Computed values

Formula  Space group  Method  Result
Au1 Cu2 Sn4  No. 166  r²SCAN  average QTAIM atomic volume of Cu 15.0 Å³; average QTAIM atomic volume of Au 24.2 Å³; average QTAIM atomic volume of Sn 23.6 Å³
As2 La1 Rh1  No. 63  r²SCAN  average QTAIM atomic volume of La 22.0 Å³; average QTAIM atomic volume of Rh 18.5 Å³; average QTAIM atomic volume of As 21.5 Å³
Ca2 Ge1 Sr1  No. 63  r²SCAN  average QTAIM atomic volume of Sr 27.9 Å³; average QTAIM atomic volume of Ca 21.7 Å³; average QTAIM atomic volume of Ge 54.9 Å³
C1 Ru2 Y1 Zn2  No. 123  r²SCAN  average QTAIM atomic volume of Y 15.4 Å³; average QTAIM atomic volume of Ru 16.6 Å³; average QTAIM atomic volume of Zn 15.6 Å³; average QTAIM atomic volume of C 10.0 Å³
S3 Sb8  No. 166  r2SCAN+rVV10  average QTAIM atomic volume of Sb 28.5 Å³; average QTAIM atomic volume of S 26.0 Å³
Sc3RuIr2Ge3  Amm2  r²SCAN  average QTAIM atomic volume of Sc 10.4 Å³; average QTAIM atomic volume of Ru 19.4 Å³; average QTAIM atomic volume of Ir 22.0 Å³; average QTAIM atomic volume of Ge 17.5 Å³
Gd11 O24 Y5  No. 5  r²SCAN  average QTAIM atomic volume of Gd 15.3 Å³; average QTAIM atomic volume of Y 13.0 Å³; average QTAIM atomic volume of O 16.1 Å³
Ba2 O6 Pd1 Sc1  No. 225  r²SCAN  average QTAIM atomic volume of Ba 21.2 Å³; average QTAIM atomic volume of Pd 10.2 Å³; average QTAIM atomic volume of Sc 8.2 Å³; average QTAIM atomic volume of O 12.4 Å³
As4 Hf1 Ni4 Ti2  No. 6  r²SCAN  average QTAIM atomic volume of Hf 13.1 Å³; average QTAIM atomic volume of Ti 10.2 Å³; average QTAIM atomic volume of Ni 12.6 Å³; average QTAIM atomic volume of As 19.9 Å³
C$_8$H$_{16}$N$_4$O$_5$  No. 4  r2SCAN+rVV10  average QTAIM atomic volume of C 7.8 Å³; average QTAIM atomic volume of H 3.8 Å³; average QTAIM atomic volume of O 17.3 Å³; average QTAIM atomic volume of N 13.8 Å³
Ga1 Ni8 Sb2  No. 12  r²SCAN  average QTAIM atomic volume of Ni 11.6 Å³; average QTAIM atomic volume of Ga 11.8 Å³; average QTAIM atomic volume of Sb 17.4 Å³
Br2 Cl2 Nb1  No. 71  r2SCAN+rVV10  average QTAIM atomic volume of Nb 12.6 Å³; average QTAIM atomic volume of Br 31.4 Å³; average QTAIM atomic volume of Cl 28.9 Å³
WMn4Al3  P4/mmm  r²SCAN  average QTAIM atomic volume of W 15.1 Å³; average QTAIM atomic volume of Mn 15.4 Å³; average QTAIM atomic volume of Al 9.7 Å³
Ca2 In1 Pd3  No. 166  r²SCAN  average QTAIM atomic volume of Ca 14.2 Å³; average QTAIM atomic volume of Pd 23.9 Å³; average QTAIM atomic volume of In 21.4 Å³
Al3 Fe4 Ge1  No. 123  r²SCAN  average QTAIM atomic volume of Fe 16.0 Å³; average QTAIM atomic volume of Al 7.0 Å³; average QTAIM atomic volume of Ge 13.5 Å³
Y5Rh2Ga  I4/mcm  r²SCAN  average QTAIM atomic volume of Y 18.7 Å³; average QTAIM atomic volume of Rh 31.3 Å³; average QTAIM atomic volume of Ga 38.8 Å³
Mg6Sb5  R-3c  r2SCAN+rVV10  average QTAIM atomic volume of Mg 8.1 Å³; average QTAIM atomic volume of Sb 52.2 Å³
Cu9 Ni4 Sc11  No. 65  r²SCAN  average QTAIM atomic volume of Sc 11.4 Å³; average QTAIM atomic volume of Ni 18.7 Å³; average QTAIM atomic volume of Cu 21.1 Å³
aluminum selenate (Al$_2$(SeO$_4$)$_3$)  No. 60  r²SCAN  average QTAIM atomic volume of Al 3.2 Å³; average QTAIM atomic volume of Se 7.8 Å³; average QTAIM atomic volume of O 15.3 Å³
Ag1 Au3 La2 Sn4  No. 115  r²SCAN  average QTAIM atomic volume of La 24.6 Å³; average QTAIM atomic volume of Ag 21.4 Å³; average QTAIM atomic volume of Au 26.8 Å³; average QTAIM atomic volume of Sn 23.4 Å³
ordered Ba$_{0.5}$Sr$_{0.5}$RuSi  No. 99  r2SCAN+rVV10  average QTAIM atomic volume of Ba 35.5 Å³; average QTAIM atomic volume of Sr 29.5 Å³; average QTAIM atomic volume of Ru 20.7 Å³; average QTAIM atomic volume of Si 27.2 Å³
C$_{16}$H$_{18}$N$_2$O$_3$  No. 4  r2SCAN+rVV10  average QTAIM atomic volume of C 9.7 Å³; average QTAIM atomic volume of H 5.7 Å³; average QTAIM atomic volume of O 15.3 Å³; average QTAIM atomic volume of N 13.2 Å³
Ga1 Na1 O6 Pb2  No. 146  r²SCAN  average QTAIM atomic volume of Na 7.4 Å³; average QTAIM atomic volume of Pb 14.7 Å³; average QTAIM atomic volume of Ga 7.3 Å³; average QTAIM atomic volume of O 13.6 Å³
Mn2 O8 Sr1 V2  No. 110  r2SCAN+U  average QTAIM atomic volume of Sr 17.8 Å³; average QTAIM atomic volume of Mn 9.3 Å³; average QTAIM atomic volume of V 7.5 Å³; average QTAIM atomic volume of O 14.5 Å³
Ag1 Sr6 Zn1  No. 139  r²SCAN  average QTAIM atomic volume of Sr 39.9 Å³; average QTAIM atomic volume of Ag 48.4 Å³; average QTAIM atomic volume of Zn 48.4 Å³
Co12 Gd2 P7  No. 174  r²SCAN  average QTAIM atomic volume of Gd 14.6 Å³; average QTAIM atomic volume of Co 10.4 Å³; average QTAIM atomic volume of P 13.9 Å³
La2CoCuAu  Cmcm  r²SCAN  average QTAIM atomic volume of La 24.6 Å³; average QTAIM atomic volume of Co 19.0 Å³; average QTAIM atomic volume of Cu 18.4 Å³; average QTAIM atomic volume of Au 34.3 Å³
B1 Ir2 Pd1 Y1  No. 123  r²SCAN  average QTAIM atomic volume of Y 13.2 Å³; average QTAIM atomic volume of Ir 19.7 Å³; average QTAIM atomic volume of Pd 16.7 Å³; average QTAIM atomic volume of B 6.2 Å³
Al2 Ca1 Y1 Zn2  No. 164  r²SCAN  average QTAIM atomic volume of Ca 15.2 Å³; average QTAIM atomic volume of Y 16.2 Å³; average QTAIM atomic volume of Zn 26.6 Å³; average QTAIM atomic volume of Al 22.2 Å³
Fe1 Pd2  No. 71  r²SCAN  average QTAIM atomic volume of Fe 10.7 Å³; average QTAIM atomic volume of Pd 16.0 Å³
Nb1 Pd3 Zr4  No. 123  r²SCAN  average QTAIM atomic volume of Zr 15.4 Å³; average QTAIM atomic volume of Nb 22.3 Å³; average QTAIM atomic volume of Pd 22.6 Å³
Ag2 Bi1 Cl6  No. 136  r2SCAN+rVV10  average QTAIM atomic volume of Ag 17.4 Å³; average QTAIM atomic volume of Bi 20.5 Å³; average QTAIM atomic volume of Cl 29.7 Å³